Compound; Space group; System; Method; Result
ScTiCu4GaAl; P4/mmm; neutral Ga_Al defect, 32-atom host supercell; r²SCAN; "average nearest-neighbor outward relaxation at the defect site 0.015 Å; greatest distance moved by any host atom 0.015 Å"
Zr3Ta4C7; P-1; -; HSE06; D(E) averaged from about 0.4 eV below to about 0.4 eV above E_F 0.216 states/eV per atom